Q: What does r2SCAN meta-GGA give for Ba4Sb2O9 in P6_3/m?
A: The O 2p orbital occupancy per atom is 5.2 and the band center ε_2p − E_VBM of occupied O states is -1.43 eV.

Q: What does r2SCAN meta-GGA give for La2Pt3CuZn4 in P-4m2?
A: The reflectance trough wavelength is 480 nm and the reflectance at the local minimum of the reflection spectrum is 44 %.

Task: estimate the r2SCAN meta-GGA result for TiGa2 in I41/amd.
Answer: interband ε2 at 3 eV 17 and interband ε2 at 5 eV 18

Task: estimate the r2SCAN meta-GGA result for La5Ga4 in C2/m.
Answer: CIELAB lightness 81, CIELAB a* (+ red, − green) -1, b* value 1 and colour coordinate C* (CIELAB) 2

Q: What does r2SCAN meta-GGA give for Rb3BO3 in P2_1/c?
A: The theoretical band gap is 3.21 eV.

Task: estimate the r2SCAN meta-GGA result for K2Mg(H2P2O7)2·2H2O in P-1.
Answer: K 3p orbital occupancy per atom 6.0, band center ε_3p − E_VBM of occupied K states -10.69 eV, H 1s orbital occupancy per atom 0.4, band center ε_1s − E_VBM of occupied H states -6.70 eV, P 3p orbital occupancy per atom 1.1 and band center ε_3p − E_VBM of occupied P states -5.07 eV

Q: What does r2SCAN meta-GGA give for ScMn11B in P1?
A: The plasma energy is 0.94 eV, the vF,rms is 0.92 ×10⁵ m/s, the ρ0 × λ is 55.3 ×10⁻¹⁶ Ω m², the smallest intraband plasma frequency is 0.83 eV, the maximum plasma frequency is 1.03 eV and the ρλ along the most favorable axis is 47.3 ×10⁻¹⁶ Ω m².

Task: estimate the r2SCAN meta-GGA result for CaScRh2 in P4/mmm.
Answer: interband ε2 at 0.5 eV 34, interband ε2 at 0.75 eV 36, interband ε2 at 1 eV 31, interband ε2 at 1.25 eV 21, interband ε2 at 1.5 eV 16 and interband ε2 at 2 eV 10

Task: estimate the r2SCAN meta-GGA result for K8Na3Tl13 in R-3m.
Answer: mean Bader charge on potassium atoms 0.71 e, mean Bader charge on sodium atoms 0.76 e and mean Bader charge on thallium atoms -0.61 e

Task: estimate the r2SCAN meta-GGA result for Hf in P6_3/mmc (remark: metallic, and in good metals electrons carry most of the heat).
Answer: carrier thermal conductivity at 300 K according to the Wiedemann–Franz law 14 W m⁻¹ K⁻¹, Pugh's ratio B/G 1.93, P-wave velocity VP 3.68 km s⁻¹, shear sound velocity 2.04 km s⁻¹, mean sound velocity vm 2.27 km s⁻¹, Debye temp. 240 K and minimum phonon thermal conductivity 0.54 W m⁻¹ K⁻¹
Measurements on Hf (hcp, P63/mmc) find a longitudinal speed of sound of 3671 m/s (293 K) and a transverse speed of sound of 2000 m/s. Measurements on Hf (hex, P63/mmc) find a Debye temperature of 252 K.

Q: What does r2SCAN+U give for K4NpO2(SO4)2Cl in P2/c?
A: The theoretical smallest valence-to-conduction band separation at the same k-point is 2.71 eV and the theoretical band gap with SOC is 2.61 eV.

Q: What does r2SCAN+rVV10 give for K2Ag2PuTe4 in C2/m?
A: The E_hull is 0.0 meV/atom, the E_coh per atom is 3.37 eV atom⁻¹, the ρ is 6.16 g/cm3 and the ΔHf (incl. SOC) is -0.934 eV atom⁻¹.